Calculated properties

| Compound | Space group | System | Method | Remark | Result |
|---|---|---|---|---|---|
| CaMgSn | P-62m | temp. 300 K | DFT (r2SCAN) | - | median mean free path of heat-carrying phonons 48 nm; median phonon group velocity (heat-carrying modes) 2.7 km s⁻¹; thermal-conductivity-weighted median phonon lifetime 15 ps |
| Cu<sub>2</sub>GeSe<sub>3</sub> | Cc | - | r2SCAN + SOC | The undoped crystal's own electrons and holes change the coefficient by 10 μV/K or more up to 10¹⁹ per cm³ at 300 K, up to 10²⁰ at 600 K and up to 10²⁰ at 900 K, and the second set's often at heavier doping and lower temperature too. Those values, of which some even have their sign reversed, hang on the gap, and on giving electrons and holes the same relaxation time. r2SCAN usually makes a gap too narrow. HSE06 gives these bands a gap of 0.42 eV | intrinsic carrier concentration n<sub>i</sub> at room temperature 2.2e+18 cm⁻³; intrinsic carrier concentration n<sub>i</sub> at T = 600 K 1.8e+19 cm⁻³; intrinsic carrier concentration n<sub>i</sub> at T = 900 K 6.3e+19 cm⁻³ |
| AgAlGeTe<sub>4</sub> | I-4 | - | r2SCAN+rVV10 and r2SCAN | signs depend on the cell's orientation | piezoelectric stress constant (e<sub>14</sub>) 0.03 C/m2; piezoelectric stress constant (e<sub>15</sub>) 0.07 C/m2; piezoelectric stress constant (e<sub>31</sub>) 0.10 C/m2; piezoelectric stress constant (e<sub>36</sub>) 0.08 C/m2 |
| GaWMoO6 | Pc | - | r2SCAN+U | - | square root of the a-axis mean-square displacement of Ga at 298 K 0.065 angstrom; square root of the b-axis mean-square displacement of Ga at 298 K 0.065 angstrom; √⟨u_c²⟩ of Ga at 298 K 0.060 angstrom; square root of the a-axis mean-square displacement of W at 298 K 0.054 angstrom; square root of the b-axis mean-square displacement of W at 298 K 0.054 angstrom; √⟨u_c²⟩ of W at 298 K 0.052 angstrom |
| X2-Lu<sub>2</sub>SiO<sub>5</sub> | - | hole carriers | r2SCAN + SOC | - | peak relaxation-time-normalized power factor at room temperature 11 ×10¹⁰ W/(m K² s); peak relaxation-time-normalized power factor at 600 K 9.7 ×10¹⁰ W/(m K² s); peak relaxation-time-normalized power factor at 900 K 7.9 ×10¹⁰ W/(m K² s) |
| Sr6YGa(BO3)6 | R-3 | at 600 K | DFT (r2SCAN) | - | third- to second-order force ratio F<sub>3</sub>/F<sub>2</sub> in percent at classical thermal displacements 19; percent 4-phonon contribution to τ⁻¹ of heat-carrying phonons 16; 100 × κ<sub>C</sub>/(κ<sub>P</sub> + κ<sub>C</sub>) 41 |
| HoSeF | Pnma | - | DFT (r2SCAN) | - | ion-clamped dielectric constant 4.75; ionic contribution to the dielectric constant 7.73; refractive index n 2.18; birefringence 0.211; sub-bandgap reflectance 0.138; α<sub>el</sub> 8.36 Å³ per formula unit |
| BaSrTi<sub>2</sub>N<sub>4</sub> | P4mm | - | DFT (r2SCAN) | - | per-axis rms displacement of Ba atoms from equilibrium at 298 K 0.081 angstrom; per-axis rms displacement of Sr atoms from equilibrium at 298 K 0.092 angstrom; per-axis rms displacement of Ti atoms from equilibrium at 298 K 0.062 angstrom; per-axis rms displacement of N atoms from equilibrium at 298 K 0.085 angstrom |
| BiCuOTe | P4/nmm | - | r2SCAN + SOC | The undoped crystal's own electrons and holes change the coefficient by 10 μV/K or more up to 10²⁰ per cm³ at 300 K, up to 10²⁰ at 600 K and up to 10²¹ at 900 K, and the second set's often at heavier doping and lower temperature too. Those values, of which some even have their sign reversed, hang on the overlap, and on giving electrons and holes the same relaxation time. r2SCAN can close a real gap. HSE06 gives these bands a gap of 0.20 eV | intrinsic Seebeck coefficient at room temperature 10 uV/K; intrinsic Seebeck coefficient at 600 K -11 uV/K; intrinsic Seebeck coefficient at 900 K -21 uV/K |
| Cs2NaVCl6 | Fm-3m | - | r2SCAN+U+rVV10 and HSE06 | - | highest LO frequency of the IR-active modes 343 cm⁻¹ |
| Zr<sub>2</sub>MoO<sub>6</sub> | P-1 | temp. 600 K | r2SCAN+U | - | frequency ω at which the normalized cumulative κ<sub>L</sub> reaches 50% 99 cm⁻¹; frequency ω at which the normalized cumulative κ<sub>L</sub> reaches 90% 263 cm⁻¹ |
| Cu<sub>2</sub>InAlSe<sub>2</sub>S<sub>2</sub> | C2 | - | DFT (r2SCAN) | - | volume per atom 21.3 Å^3/atom |